Calculated properties

Ca₄Rh₇Bi₆ [No. 229]
functional: DFT-r2SCAN
computed band gap with spin-orbit coupling: 0.00 eV

Hf2PdZn2 [P4/mbm]
functional: DFT-r2SCAN
computed band gap with spin-orbit coupling: 0.00 eV

MgIn₂P₂ [No. 194]
functional: DFT-HSE06
computed band gap with spin-orbit coupling: 0.00 eV

V₂Ru₅Ir [No. 8]
functional: DFT-r2SCAN
computed band gap with spin-orbit coupling: 0.00 eV

Ba₄PbSeBr₂ [No. 10]
functional: DFT-HSE06
computed band gap with spin-orbit coupling: 0.00 eV

CaLaIrPd [No. 216]
functional: DFT-r2SCAN
computed band gap with spin-orbit coupling: 0.00 eV

Ti₃PtO [No. 140]
functional: DFT-r2SCAN
computed band gap with spin-orbit coupling: 0.00 eV

Mg8IrZn2 [Imm2]
functional: DFT-r2SCAN
computed band gap with spin-orbit coupling: 0.00 eV